Relaxed structures from a DFT study of Si on Hf's site near the interface of HfO2/SiO2 on Si(001)

They can include metastable forms and reference structures, such as a clean host or a free molecule. Learned potentials proposed many of the starting structures, and made any amorphous part.

A periodic cell (H4Hf32O130Si123, charge -2), relaxed in r2SCAN:
289
Lattice="10.8885 0 0 0 10.8885 0 1.0762 -0.3654 37.9438" pbc="T T T"
O 2.894 2.647 0.104
O 8.328 8.062 0.138
Si 2.021 6.91 0.171
Si 9.52 9.166 0.24
Si 4.064 3.777 0.32
Si 1.604 1.69 0.411
Si 4.087 9.29 0.357
Si 7.195 6.941 0.473
Si 7.529 1.732 0.561
Si 9.185 3.512 0.602
Si 0.286 8.011 1.465
Si 2.819 10.851 1.562
Si 5.697 2.697 1.661
Si 3.01 5.402 1.654
Si 5.625 8.145 1.718
Si 8.519 10.83 1.67
Si 8.291 5.327 1.76
Si 0.111 2.706 1.85
Si 4.267 1.292 2.949
Si 1.532 9.434 2.947
Si 9.791 6.719 2.957
Si 7.046 9.518 3.015
Si 6.928 4.048 3.15
Si 1.566 4.108 3.053
Si 4.321 6.747 3.085
Si 9.788 1.224 3.176
Si 2.933 2.674 4.338
Si 8.415 8.103 4.325
Si 5.639 -0.035 4.356
Si 8.355 2.646 4.405
Si 0.213 5.431 4.418
Si 2.913 8.13 4.352
Si 0.265 10.752 4.447
Si 5.627 5.414 4.495
Si 4.288 9.481 5.735
Si 1.61 1.303 5.75
Si 6.986 1.312 5.757
Si 4.25 4.018 5.775
Si 9.733 4.027 5.751
Si 1.569 6.792 5.758
Si 7.057 6.78 5.766
Si 9.738 9.433 5.767
Si 8.366 -0.058 7.074
Si 2.958 -0.037 7.123
Si 0.219 2.665 7.091
Si 5.642 2.676 7.105
Si 2.91 5.415 7.098
Si 8.391 5.394 7.122
Si 0.209 8.104 7.134
Si 5.667 8.135 7.101
Si 9.717 1.31 8.444
Si 4.316 1.329 8.497
Si 7.001 4.032 8.469
Si 1.562 4.059 8.46
Si 4.295 6.758 8.46
Si 9.74 6.755 8.507
Si 1.576 9.477 8.471
Si 7.031 9.495 8.472
Si 11.06 -0.067 9.791
Si 5.697 -0.027 9.835
Si 2.957 2.736 9.8
Si 8.353 2.661 9.814
Si 5.65 5.399 9.825
Si 11.098 5.391 9.848
Si 2.959 8.132 9.82
Si 8.37 8.13 9.841
Si 1.564 1.334 11.044
Si 9.685 4.038 11.17
Si 4.319 4.06 11.242
Si 1.59 6.775 11.186
Si 6.991 6.77 11.193
Si 4.358 9.486 11.176
Si 9.709 9.494 11.234
Si 7.032 1.315 11.255
Si 2.969 0.043 12.368
Si 11.066 2.612 12.396
Si 8.342 5.42 12.538
Si 11.115 8.135 12.543
Si 5.681 2.69 12.619
Si 2.973 5.476 12.575
Si 5.682 8.133 12.602
Si 8.338 -0.081 12.661
Si 1.531 4.002 13.68
Si 1.669 9.571 13.726
Si 4.276 1.283 13.898
Si 9.788 1.29 13.902
Si 9.734 6.78 13.901
Si 7.013 4.086 14.001
Si 4.253 6.885 14.036
Si 7.01 9.438 14.122
Si 2.626 2.489 15.042
Si 10.937 5.146 15.034
Si 0.562 0.156 15.14
Si 8.732 2.941 15.156
Si 3.283 8.752 15.203
Si 5.099 10.367 15.194
Si 5.858 5.732 15.295
Si 8.251 7.81 15.437
O 1.574 1.359 15.598
O 9.847 4.053 15.666
O 7.072 6.728 15.759
H 0.833 5.771 16.127
O 3.048 3.299 16.399
O 8.185 2.179 16.505
H 5.38 -0.089 16.596
O 11.205 10.24 16.563
O 5.142 5.381 16.728
O 2.509 8.663 16.695
O 8.916 8.068 16.942
Si 1.294 9.365 17.534
Si 2.595 3.362 17.947
O 6.489 3.525 17.926
Si 7.88 2.699 18
O 10.044 5.908 18.013
O 1.078 3.972 18.102
Si 5.326 4.626 18.132
Si 9.797 7.501 18.188
O 11.235 8.242 18.223
O 9.236 3.462 18.508
O 2.675 1.886 18.581
O 3.834 4.188 18.631
Si 10.509 4.487 18.66
O 1.947 10.26 18.725
O 7.494 1.473 18.958
O 5.939 5.541 19.329
Si 2.065 0.763 19.554
O 9.029 7.752 19.636
O 0.567 1.298 19.928
O 6.687 10.074 20.002
O 10.712 4.733 20.241
Si 7.55 0.553 20.268
O 9.141 0.268 20.5
Si 6.374 5.18 20.849
O 2.921 0.606 20.913
Si 10.402 1.057 21.104
O 7.822 4.537 21.142
Si 9.207 8.003 21.233
Hf 5.998 8.804 21.323
O 5.272 4.161 21.505
O 6.366 6.661 21.539
O 7.074 1.247 21.638
O 10.368 8.97 21.621
O 3.26 5.763 21.764
O 10.039 2.441 21.949
Hf 9.726 4.488 21.866
O 4.144 8.245 21.951
O 9.323 6.597 22.097
O 7.856 8.571 22.057
O 2.819 3.168 22.228
O 1.548 7.705 22.21
Si 3.885 4.362 22.283
O 11.063 0.312 22.386
Si 3.011 7.198 22.442
O 5.436 10.274 22.577
Hf 3.124 1.081 22.842
O 11.284 4.838 23.208
Hf 0.686 9.26 23.165
O 2.576 9.977 23.322
Hf 7.574 6.66 23.359
Hf 6.582 0.891 23.528
O 4.926 1.998 23.543
O 1.569 1.848 23.825
O 6.446 5.049 23.885
Hf 10.425 1.576 24.021
O 8.397 2.024 24.033
O 3.846 4.572 23.952
O 8.844 4.905 23.988
O 3.343 7.214 24.116
O 5.876 7.642 24.076
Hf 4.444 9.231 24.14
Hf 1.818 3.851 24.277
O 11.453 7.86 24.705
Hf 10.419 6.069 24.787
O 8.713 7.485 24.817
O 10.602 10.622 24.764
O 6.194 10.199 24.904
O 3.706 0.412 25.033
Hf 7.481 3.643 25.046
Hf 5.026 5.97 25.062
O 10.975 3.115 25.338
O 1.369 5.534 25.538
O 6.547 1.73 25.553
Hf 4.492 2.29 25.675
O 5.577 4.074 26.019
O 3.699 8.834 26.044
O 2.674 3.091 26.062
Hf 2.155 7.372 26.07
O 6.662 6.357 26.38
O 8.569 9.823 26.548
O 3.761 6.062 26.624
O 9.768 6.049 26.656
Hf 6.789 -0.158 26.753
O 1.4 0.829 26.839
Hf 8.285 7.647 26.818
Hf 10.495 10.46 26.82
O 7.971 3.836 26.931
O 1.256 9.17 26.886
Hf 2.997 10.571 26.875
O 9.877 1.487 27.059
Hf 0.939 2.778 27.278
O 4.632 1.015 27.366
O 6.445 8.906 27.553
Hf 6.474 4.99 27.937
O 1.992 7.025 28.145
O 9.951 8.012 28.052
O 7.204 1.202 28.214
O 10.341 3.953 28.229
Hf 8.822 2.542 28.368
O 2.128 4.016 28.511
O 4.828 3.844 28.579
Hf 3.391 5.596 28.634
O 7.997 6.237 28.583
Hf 9.92 5.888 28.804
O 2.753 9.836 28.834
O 5.226 6.515 28.925
O 10.597 10.393 28.913
Hf 0.825 8.581 29.001
Hf 5.527 1.977 29.221
O 0.983 1.903 29.328
O 7.253 3.519 29.413
Hf 5.72 8.475 29.372
O 5.346 -0.266 29.682
O 3.686 1.641 29.99
O 11.074 6.977 30.114
O 9.272 1.94 30.258
Hf 2.29 3.115 30.335
O 7.347 8.326 30.328
Hf 3.512 10.487 30.502
Hf 10.885 0.577 30.59
O 9.499 4.73 30.74
O 2.998 5.262 30.654
O 4.335 8.592 30.858
O 1.005 9.4 30.893
O 5.801 2.647 31.279
Hf 7.942 3.3 31.388
O 1.902 0.938 31.635
O 11.775 3.647 31.581
Si 7.698 8.526 31.888
Si 10.551 4.583 31.989
O 7.118 5.02 32.022
Hf 11.16 7.832 32.134
O 9.172 8.023 32.138
O 3.508 3.66 32.215
O 9.846 0.154 32.258
O 2.539 7.045 32.258
O 7.393 10.055 32.277
Si 3.187 5.392 32.385
O 7.772 1.767 32.615
Si 4.81 2.749 32.567
O 10.967 5.933 32.696
O 6.49 7.677 32.712
O 3.204 9.935 32.724
O 4.784 5.992 32.754
Si 8.376 0.312 32.906
O 4.175 1.285 32.892
Hf 4.067 8.095 32.889
Si 2.705 0.569 33.017
Si 6.446 6.025 33.03
O 9.7 3.628 33.067
O 5.46 3.408 33.906
O 11.244 8.752 33.895
O 2.624 5.24 33.974
O 1.889 0.829 34.341
O 8.23 0.085 34.519
O 7.183 5.921 34.464
Si 9.956 3.458 34.717
O 3.513 7.603 34.722
O 11.501 2.951 35.066
Si 2.521 6.372 35.175
O 9.307 7.459 35.197
O 8.787 2.497 35.254
O 3.473 2.599 35.337
O 9.589 4.908 35.309
Si 10.833 8.07 35.293
Si 5.108 2.824 35.411
O 6.176 1.574 35.497
Si 1.937 2.017 35.46
Si 8.482 6.09 35.461
O 11.887 6.846 35.467
Si 7.792 1.245 35.559
O 10.945 9.073 36.587
O 5.469 3.79 36.665
O 2.925 5.783 36.651
O 1.847 1.297 36.904
O 7.813 6.035 36.933
O 8.13 0.753 37.044
H 5.827 9.514 37.104
H 10.745 3.567 37.215
O 4.119 7.773 37.758

A periodic cell (H4Hf32O130Si123, charge -1, net moment 1 μB), relaxed in r2SCAN:
289
Lattice="10.8885 0 0 0 10.8885 0 1.0762 -0.3654 37.9438" pbc="T T T"
O 2.9 2.672 0.147
Si 2.002 6.932 0.182
O 8.351 8.105 0.161
Si 9.544 9.209 0.249
Si 4.052 3.824 0.338
Si 4.082 9.3 0.347
Si 1.616 1.712 0.469
Si 7.223 6.973 0.489
Si 7.525 1.774 0.568
Si 9.199 3.544 0.623
Si 0.291 8.044 1.488
Si 2.834 10.863 1.58
Si 5.698 2.739 1.673
Si 2.996 5.433 1.675
Si 5.629 8.169 1.714
Si 8.519 10.866 1.67
Si 8.308 5.358 1.784
Si 0.113 2.736 1.889
Si 4.278 1.316 2.956
Si 9.802 6.748 2.978
Si 1.542 9.458 2.966
Si 7.048 9.545 3.013
Si 1.566 4.138 3.08
Si 4.326 6.774 3.089
Si 9.783 1.247 3.191
Si 6.936 4.077 3.163
Si 8.413 8.129 4.335
Si 5.646 -0.013 4.367
Si 2.937 2.692 4.352
Si 8.354 2.669 4.428
Si 0.216 5.458 4.444
Si 2.92 8.15 4.371
Si 5.628 5.436 4.506
Si 0.263 10.773 4.461
Si 4.296 9.502 5.747
Si 1.611 1.321 5.761
Si 6.987 1.328 5.771
Si 4.254 4.035 5.785
Si 9.737 4.048 5.768
Si 1.577 6.812 5.777
Si 7.058 6.8 5.774
Si 9.739 9.451 5.779
Si 2.958 -0.023 7.135
Si 8.369 -0.043 7.089
Si 0.221 2.679 7.106
Si 5.641 2.69 7.12
Si 2.915 5.427 7.113
Si 8.389 5.411 7.136
Si 0.209 8.121 7.149
Si 5.669 8.15 7.115
Si 4.317 1.339 8.507
Si 9.721 1.32 8.457
Si 7.002 4.044 8.481
Si 1.565 4.07 8.47
Si 4.299 6.768 8.472
Si 9.743 6.766 8.517
Si 1.577 9.49 8.484
Si 7.034 9.507 8.483
Si 11.06 -0.059 9.805
Si 5.697 -0.02 9.845
Si 2.957 2.744 9.81
Si 8.352 2.669 9.825
Si 5.651 5.407 9.839
Si 2.958 8.139 9.832
Si 11.099 5.399 9.856
Si 8.371 8.14 9.851
Si 1.566 1.341 11.052
Si 9.687 4.044 11.174
Si 4.318 4.064 11.25
Si 1.588 6.779 11.195
Si 6.994 6.778 11.2
Si 4.361 9.489 11.183
Si 9.708 9.498 11.245
Si 7.032 1.317 11.263
Si 2.972 0.045 12.371
Si 11.063 2.614 12.402
Si 8.347 5.427 12.541
Si 5.679 2.689 12.625
Si 2.968 5.473 12.582
Si 5.683 8.134 12.612
Si 11.111 8.134 12.553
Si 8.334 -0.081 12.671
Si 1.526 4 13.687
Si 1.673 9.568 13.722
Si 4.278 1.276 13.905
Si 9.789 1.287 13.904
Si 9.732 6.779 13.914
Si 7.02 4.085 13.99
Si 4.256 6.872 14.037
Si 7.007 9.438 14.135
Si 2.62 2.476 15.037
Si 10.935 5.141 15.046
Si 0.562 0.146 15.135
Si 8.729 2.94 15.15
Si 3.284 8.735 15.193
Si 5.093 10.361 15.207
Si 5.862 5.713 15.291
Si 8.239 7.804 15.446
O 1.571 1.349 15.604
O 9.843 4.048 15.677
O 7.06 6.722 15.769
H 0.83 5.766 16.138
O 3.049 3.291 16.389
O 8.151 2.175 16.484
O 11.196 10.211 16.548
H 5.366 -0.096 16.611
O 5.157 5.315 16.716
O 2.497 8.617 16.674
O 8.899 8.056 16.955
Si 1.284 9.322 17.506
Si 2.578 3.344 17.929
Si 7.866 2.654 17.993
O 6.452 3.445 17.987
O 10.022 5.879 18.009
O 1.058 3.944 18.074
Si 5.308 4.578 18.128
Si 9.789 7.473 18.184
O 11.229 8.207 18.212
O 9.215 3.43 18.497
O 2.649 1.862 18.552
O 3.81 4.164 18.631
Si 10.491 4.452 18.634
O 1.948 10.218 18.69
O 7.546 1.391 18.93
O 5.92 5.513 19.313
Si 2.05 0.722 19.503
O 9.04 7.718 19.646
O 11.442 1.232 19.915
O 6.687 10.018 19.994
Si 7.563 0.489 20.249
O 10.706 4.675 20.219
O 9.142 0.169 20.521
Si 6.364 5.13 20.82
O 2.927 0.558 20.853
Si 10.405 0.973 21.099
O 7.811 4.479 21.107
Si 9.217 7.941 21.242
Hf 6.007 8.759 21.32
O 5.281 4.096 21.486
O 6.367 6.601 21.532
O 7.076 1.206 21.608
O 3.269 5.699 21.729
O 10.373 8.898 21.669
Hf 9.701 4.395 21.821
O 10.029 2.352 21.943
O 4.162 8.188 21.935
O 9.335 6.52 22.089
O 7.859 8.505 22.057
O 2.812 3.112 22.199
O 1.577 7.655 22.212
Si 3.891 4.299 22.253
O 11.092 0.242 22.381
Si 3.039 7.13 22.423
O 5.372 10.271 22.536
Hf 3.147 0.999 22.756
O 11.287 4.734 23.146
Hf 0.722 9.199 23.176
Hf 7.578 6.582 23.334
O 2.615 9.944 23.332
Hf 6.553 0.855 23.487
O 4.865 1.942 23.533
O 1.623 1.746 23.818
O 3.855 4.501 23.925
O 6.464 4.986 23.906
Hf 10.44 1.483 24.01
O 8.858 4.804 23.952
O 8.409 1.923 24.052
O 3.383 7.118 24.08
O 5.902 7.583 24.067
Hf 4.482 9.169 24.135
Hf 1.831 3.773 24.21
Hf 10.468 5.989 24.668
O 11.469 7.805 24.702
O 8.772 7.376 24.772
O 6.345 10.128 24.789
O 10.594 10.548 24.8
O 3.859 0.303 25.129
Hf 7.506 3.57 25.052
Hf 5.028 5.916 25.055
O 10.99 3.006 25.317
O 1.396 5.449 25.432
O 6.513 1.681 25.528
Hf 4.486 2.267 25.72
O 3.626 8.732 25.946
O 2.651 3.044 26.007
O 5.594 4.031 26.024
Hf 2.156 7.274 26.063
O 6.679 6.391 26.427
O 9.865 5.915 26.578
O 3.767 5.985 26.6
Hf 6.833 -0.175 26.677
O 8.509 9.589 26.742
Hf 8.47 7.419 26.779
O 7.972 3.781 26.931
O 1.313 9.105 26.916
Hf 10.509 10.343 26.875
Hf 3.123 10.457 26.937
O 1.473 0.734 26.977
O 9.865 1.364 27.08
Hf 0.927 2.67 27.225
O 4.483 1.21 27.451
O 5.614 9.469 27.52
Hf 6.503 4.978 27.963
O 10.103 7.849 28.02
O 1.953 6.86 28.101
O 7.117 1.182 28.176
O 10.343 3.835 28.206
Hf 8.79 2.442 28.397
O 2.112 3.851 28.533
O 4.847 3.891 28.579
Hf 3.445 5.477 28.645
O 8.136 6.129 28.57
Hf 10.067 5.79 28.795
O 2.964 9.646 28.831
O 5.217 6.585 28.877
O 10.676 10.271 28.907
Hf 0.943 8.498 28.988
Hf 5.45 1.906 29.278
Hf 5.477 8.616 29.332
O 7.239 3.481 29.407
O 11.632 1.873 29.574
O 5.24 -0.099 29.921
O 3.517 1.681 29.974
O 7.295 8.638 29.968
O 11.165 6.91 30.149
O 9.102 1.745 30.265
Hf 2.128 3.019 30.374
O 3.02 5.249 30.605
Hf 3.344 10.508 30.603
Hf 10.722 0.398 30.713
O 9.565 4.62 30.709
O 1.308 9.436 30.845
O 4.254 8.635 30.92
O 9.655 9.028 31.185
O 5.676 2.73 31.284
Hf 7.849 3.297 31.387
Si 8.056 8.833 31.389
O 1.796 0.995 31.76
O 1.072 4.393 31.842
Si 10.39 4.825 32.092
O 7.155 4.986 32.072
Hf 11.178 7.974 32.07
O 7.517 10.165 32.126
O 3.312 3.617 32.224
O 2.252 6.941 32.218
Si 2.519 5.201 32.273
O 7.804 7.54 32.307
O 9.886 0.465 32.522
Si 4.697 2.826 32.589
O 7.655 1.859 32.695
O 10.366 6.277 32.722
O 3.154 9.971 32.781
O 4.122 1.333 32.928
Si 6.914 6.327 32.917
O 5.367 6.807 32.853
Hf 3.827 8.004 32.882
Si 8.329 0.424 32.964
Si 2.672 0.6 33.109
O 9.796 3.669 33.101
O 5.329 3.513 33.911
O 11.154 8.813 33.861
O 2.59 5.272 33.961
O 7.38 6.027 34.43
O 8.066 0.116 34.542
O 1.889 0.81 34.458
Si 9.982 3.481 34.764
O 3.337 7.665 34.753
O 11.512 2.961 35.119
O 8.793 2.519 35.247
Si 2.45 6.384 35.195
O 9.317 7.554 35.292
Si 10.831 8.136 35.3
O 3.43 2.652 35.401
Si 5.056 2.932 35.426
O 9.672 4.939 35.365
O 11.809 6.849 35.419
O 6.142 1.704 35.524
Si 1.927 2.025 35.542
Si 8.573 6.139 35.505
Si 7.736 1.316 35.577
O 11.011 9.119 36.601
O 5.409 3.887 36.692
O 2.852 5.801 36.667
O 1.832 1.312 36.984
O 7.866 6.035 36.958
O 8.097 0.819 37.055
H 5.813 9.53 37.093
H 10.773 3.602 37.243
O 4.115 7.777 37.757

A periodic cell (H4Hf32O130Si123), relaxed in r2SCAN:
289
Lattice="10.8885 0 0 0 10.8885 0 1.0762 -0.3654 37.9438" pbc="T T T"
O 2.894 2.648 0.122
Si 2.019 6.905 0.145
O 8.324 8.071 0.153
Si 9.521 9.169 0.218
Si 4.068 3.777 0.299
Si 4.083 9.295 0.324
Si 1.597 1.692 0.391
Si 7.192 6.942 0.448
Si 7.531 1.731 0.527
Si 9.189 3.521 0.568
Si 0.287 8.011 1.445
Si 2.817 10.852 1.541
Si 5.701 2.694 1.641
Si 3.013 5.403 1.634
Si 8.52 10.834 1.65
Si 8.294 5.329 1.738
Si 5.619 8.151 1.692
Si 0.105 2.715 1.831
Si 4.268 1.29 2.926
Si 9.792 6.721 2.935
Si 1.532 9.434 2.925
Si 1.565 4.112 3.028
Si 7.042 9.522 2.988
Si 6.934 4.046 3.126
Si 4.323 6.749 3.061
Si 9.786 1.232 3.153
Si 5.637 -0.035 4.343
Si 2.933 2.675 4.323
Si 2.914 8.13 4.343
Si 8.411 8.108 4.309
Si 8.357 2.649 4.407
Si 0.214 5.433 4.403
Si 0.261 10.757 4.432
Si 5.631 5.412 4.478
Si 1.607 1.306 5.735
Si 6.981 1.31 5.747
Si 9.739 4.033 5.743
Si 1.566 6.792 5.747
Si 7.056 6.781 5.75
Si 4.291 9.482 5.724
Si 4.25 4.022 5.759
Si 9.733 9.439 5.751
Si 8.364 -0.057 7.078
Si 2.956 -0.035 7.12
Si 0.221 2.667 7.095
Si 5.638 2.68 7.106
Si 2.91 5.416 7.099
Si 8.391 5.399 7.123
Si 0.205 8.109 7.13
Si 5.668 8.135 7.101
Si 9.718 1.31 8.447
Si 4.314 1.33 8.495
Si 7 4.035 8.469
Si 1.563 4.061 8.462
Si 4.296 6.758 8.461
Si 9.741 6.758 8.507
Si 1.571 9.482 8.468
Si 7.029 9.496 8.476
Si 11.061 -0.066 9.806
Si 5.695 -0.022 9.845
Si 2.958 2.737 9.816
Si 8.351 2.663 9.827
Si 5.651 5.4 9.839
Si 2.954 8.135 9.83
Si 11.099 5.395 9.859
Si 8.369 8.131 9.857
Si 1.562 1.337 11.059
Si 9.683 4.043 11.18
Si 1.587 6.777 11.197
Si 6.988 6.773 11.209
Si 4.353 9.494 11.183
Si 9.709 9.494 11.249
Si 7.028 1.317 11.267
Si 4.319 4.063 11.256
Si 2.968 0.047 12.396
Si 11.063 2.618 12.421
Si 5.681 2.691 12.646
Si 8.341 5.424 12.569
Si 2.97 5.478 12.594
Si 5.679 8.141 12.624
Si 11.115 8.135 12.566
Si 8.333 -0.077 12.682
Si 1.53 4.007 13.702
Si 1.667 9.572 13.746
Si 4.279 1.282 13.927
Si 9.784 1.292 13.921
Si 9.735 6.784 13.928
Si 7.011 4.086 14.028
Si 4.252 6.885 14.053
Si 7.005 9.446 14.147
Si 2.624 2.493 15.07
Si 10.941 5.151 15.068
Si 0.557 0.156 15.163
Si 8.73 2.938 15.188
Si 3.278 8.749 15.23
Si 5.098 10.37 15.234
Si 5.852 5.735 15.322
Si 8.248 7.818 15.466
O 1.571 1.361 15.608
O 9.847 4.055 15.675
O 7.069 6.732 15.765
H 0.841 5.776 16.154
O 3.039 3.317 16.411
O 8.188 2.17 16.526
H 5.378 -0.086 16.634
O 11.197 10.232 16.571
O 5.124 5.395 16.742
O 2.498 8.655 16.707
O 8.909 8.08 16.96
Si 1.284 9.359 17.553
O 6.485 3.538 17.904
Si 7.872 2.709 18.019
Si 2.587 3.375 17.965
O 10.029 5.912 18.012
O 1.07 3.985 18.105
Si 5.321 4.633 18.145
Si 9.787 7.503 18.211
O 11.227 8.239 18.237
O 9.229 3.471 18.516
O 2.665 1.89 18.574
O 3.83 4.192 18.644
Si 10.501 4.497 18.673
O 1.944 10.264 18.723
O 7.473 1.492 18.978
O 5.943 5.547 19.331
Si 2.052 0.77 19.549
O 9.018 7.76 19.65
O 11.443 1.303 19.918
O 6.676 10.089 20.019
O 10.711 4.75 20.247
Si 7.537 0.568 20.288
O 9.128 0.287 20.518
O 2.916 0.607 20.901
Si 6.372 5.192 20.855
Si 10.4 1.068 21.108
O 7.821 4.546 21.143
Si 9.199 8.017 21.249
Hf 5.992 8.819 21.341
O 5.269 4.17 21.502
O 6.365 6.675 21.539
O 10.359 8.988 21.628
O 7.053 1.266 21.654
O 3.254 5.775 21.746
Hf 9.719 4.498 21.871
O 10.043 2.452 21.955
O 4.143 8.255 21.959
O 9.319 6.608 22.105
O 7.849 8.586 22.073
O 2.817 3.172 22.217
O 1.545 7.718 22.208
Si 3.877 4.374 22.268
O 11.085 0.327 22.38
Si 3.006 7.205 22.439
O 5.397 10.305 22.589
Hf 3.117 1.073 22.819
O 11.286 4.851 23.204
Hf 0.685 9.267 23.168
O 2.577 9.985 23.332
Hf 7.571 6.665 23.364
Hf 6.558 0.903 23.538
O 4.882 2.003 23.576
O 1.594 1.854 23.828
O 3.832 4.593 23.935
O 6.449 5.049 23.881
Hf 10.434 1.583 24.02
O 8.399 2.016 24.041
O 8.848 4.904 23.985
O 3.341 7.219 24.114
O 5.873 7.646 24.081
Hf 4.443 9.228 24.148
Hf 1.815 3.87 24.263
O 11.456 7.865 24.708
Hf 10.418 6.076 24.785
O 8.715 7.483 24.821
O 10.604 10.628 24.756
O 6.217 10.2 24.895
Hf 7.492 3.647 25.046
O 3.721 0.399 25.062
Hf 5.024 5.964 25.056
O 10.986 3.117 25.329
O 1.369 5.533 25.535
O 6.547 1.727 25.557
Hf 4.51 2.276 25.722
O 2.693 3.087 26.031
O 5.577 4.058 26.002
O 3.704 8.832 26.049
Hf 2.159 7.367 26.067
O 6.667 6.342 26.378
O 8.592 9.801 26.548
O 3.764 6.054 26.617
Hf 6.837 -0.175 26.746
O 9.768 6.038 26.653
O 1.411 0.827 26.829
Hf 8.295 7.624 26.823
Hf 10.512 10.463 26.815
O 7.972 3.827 26.932
O 1.265 9.167 26.887
Hf 2.994 10.556 26.892
O 9.881 1.484 27.047
Hf 0.948 2.776 27.27
O 4.605 1.03 27.384
O 6.436 8.915 27.543
Hf 6.481 4.984 27.941
O 2 7.019 28.142
O 9.957 7.988 28.063
O 7.202 1.194 28.205
O 10.35 3.942 28.223
Hf 8.829 2.533 28.368
O 2.144 4 28.495
O 4.845 3.814 28.557
Hf 3.393 5.59 28.628
O 8.003 6.225 28.585
Hf 9.928 5.875 28.812
O 2.762 9.829 28.84
O 5.231 6.503 28.918
O 10.602 10.384 28.901
Hf 0.828 8.569 29.001
Hf 5.539 1.968 29.244
O 0.988 1.895 29.319
O 7.263 3.508 29.415
Hf 5.719 8.469 29.368
O 5.351 -0.271 29.684
O 3.695 1.637 30.006
O 11.09 6.96 30.117
O 9.278 1.93 30.255
Hf 2.291 3.105 30.329
O 7.35 8.319 30.315
Hf 3.521 10.482 30.509
Hf 10.89 0.563 30.586
O 3.007 5.251 30.642
O 9.507 4.725 30.734
O 4.34 8.583 30.854
O 1 9.393 30.888
O 5.809 2.635 31.282
Hf 7.954 3.292 31.39
O 1.901 0.93 31.634
O 0.896 3.65 31.58
Si 7.698 8.519 31.875
Si 10.558 4.582 31.984
O 7.122 5.012 32.013
Hf 11.158 7.824 32.126
O 9.172 8.014 32.131
O 3.51 3.652 32.209
O 9.85 0.141 32.25
O 2.542 7.032 32.251
O 7.393 10.048 32.264
Si 3.19 5.382 32.375
O 7.779 1.76 32.618
Si 4.809 2.739 32.562
O 10.962 5.929 32.705
O 4.785 5.982 32.748
O 6.49 7.67 32.7
O 3.206 9.926 32.721
Si 8.379 0.3 32.894
O 4.174 1.278 32.897
Hf 4.07 8.084 32.881
Si 2.705 0.559 33.014
Si 6.448 6.019 33.015
O 9.701 3.621 33.056
O 5.463 3.403 33.898
O 11.253 8.746 33.887
O 2.623 5.228 33.966
O 1.89 0.819 34.34
O 8.232 0.07 34.509
O 7.184 5.916 34.452
Si 9.955 3.452 34.701
O 3.515 7.594 34.719
O 11.5 2.948 35.061
Si 2.521 6.364 35.159
O 9.311 7.455 35.197
O 8.791 2.49 35.25
O 3.475 2.592 35.342
O 9.589 4.899 35.304
Si 10.838 8.063 35.278
Si 1.937 2.016 35.444
Si 5.11 2.816 35.396
Si 8.485 6.084 35.439
Si 7.792 1.237 35.535
O 6.177 1.567 35.495
O 11.892 6.842 35.475
O 2.927 5.77 36.64
O 10.944 9.073 36.575
O 5.47 3.784 36.654
O 1.839 1.303 36.897
O 7.816 6.033 36.918
O 8.13 0.744 37.027
H 5.822 9.519 37.074
H 10.763 3.582 37.191
O 4.111 7.775 37.75
